Calculated properties

B1 SrO, Er-on-Sr substitution (ErSr), doped with 25% erbium by DFT-r2SCAN → calculated maximum bandgap in the neighbourhood of the Fermi energy 1.587 eV, calculated HOMO-LUMO energy gap ΔEHL 0.000 eV [experiment: undoped SrO (NaCl type, Fm-3m): band gap = 6.0 eV (approximate)]
pyrite-type SiN2 by DFT-PBEsol → calculated maximum bandgap in the neighbourhood of the Fermi energy 5.097 eV, calculated HOMO-LUMO energy gap ΔEHL 5.097 eV
monoclinic VScP2O8 [C2/m] by vdW-DF2 → calculated maximum bandgap in the neighbourhood of the Fermi energy 1.364 eV, calculated HOMO-LUMO energy gap ΔEHL 0.512 eV
orthorhombic VCuMgO4 [Cmcm], Cl-on-O substitution (Cl_O) (4-fold site), 1/16 substitution by DFT-PBEsol (remark: doubtful) → calculated maximum bandgap in the neighbourhood of the Fermi energy 0.855 eV
perovskite ScYO3, La-on-Sc substitution (LaSc), doped with 25% lanthanum by DFT-HSE06 → calculated maximum bandgap in the neighbourhood of the Fermi energy 5.764 eV, calculated HOMO-LUMO energy gap ΔEHL 5.764 eV [experiment: ScYO3 (amorphous): band gap = 6.0 eV (film)]
orthorhombic CuYSrS3 [Cmcm], Sc-on-Y substitution (ScY), 1/6 substitution by DFT-HSE06 → calculated maximum bandgap in the neighbourhood of the Fermi energy 2.177 eV, calculated HOMO-LUMO energy gap ΔEHL 2.177 eV
orthorhombic perovskite AlScO3, Ru-on-Al substitution (RuAl), 1/8 substitution by DFT-HSE06 → calculated maximum bandgap in the neighbourhood of the Fermi energy 2.229 eV, calculated HOMO-LUMO energy gap ΔEHL 2.229 eV, net magnetic moment of the simulation cell (spin only) 1 Bohr magnetons, maximum local spin moment 0.702 Bohr magnetons
monoclinic In5CsS8 [C2/m] by DFT-HSE06 → calculated maximum bandgap in the neighbourhood of the Fermi energy 2.361 eV, calculated HOMO-LUMO energy gap ΔEHL 2.361 eV
Y2ScAlO6 [C2/m], P substituting for O (3-fold site), 1 in 36 by r2SCAN+D3(BJ)-ATM → calculated maximum bandgap in the neighbourhood of the Fermi energy 2.249 eV, calculated HOMO-LUMO energy gap ΔEHL 1.026 eV
monoclinic ordered AgAlSe1.5Te0.5 [C2], S-on-Te substitution (STe), 1/4 substitution by B1WC → calculated maximum bandgap in the neighbourhood of the Fermi energy 2.146 eV, calculated HOMO-LUMO energy gap ΔEHL 2.146 eV
CsLi2BiBr6 [R-3], Ti substituting for Bi, 1 in 4 by DFT-PBEsol → calculated maximum bandgap in the neighbourhood of the Fermi energy 2.074 eV, calculated HOMO-LUMO energy gap ΔEHL 0.000 eV
HfS2Cl2, free-standing 2D crystal by HSE03 → calculated maximum bandgap in the neighbourhood of the Fermi energy 2.575 eV, calculated HOMO-LUMO energy gap ΔEHL 2.575 eV
monoclinic ordered Hf0.25Zr0.75S1.5Se0.5 [Cm], Bi-on-Se substitution (BiSe) (site 1 of 2), doped with 12.5% bismuth by rVV10 → calculated maximum bandgap in the neighbourhood of the Fermi energy 0.338 eV, calculated HOMO-LUMO energy gap ΔEHL 0.000 eV
HfGeO4 [I41/a], Ti substituting for Hf, 1 in 4 by DFT-HSE06 → calculated maximum bandgap in the neighbourhood of the Fermi energy 4.314 eV, calculated HOMO-LUMO energy gap ΔEHL 4.314 eV
Sn3Si13 [Cm] by DFT-HSE06 → calculated maximum bandgap in the neighbourhood of the Fermi energy 0.721 eV, calculated HOMO-LUMO energy gap ΔEHL 0.721 eV
trigonal Zn3S2Se [P3m1], neutral Zn vacancy (VZn) (next to 4 S), 24-atom supercell by DFT-r2SCAN (remark: doubtful: the moment doesn't fit the electron count, so bands are partly filled on this k-mesh) → calculated maximum bandgap in the neighbourhood of the Fermi energy 2.360 eV, calculated HOMO-LUMO energy gap ΔEHL 0.000 eV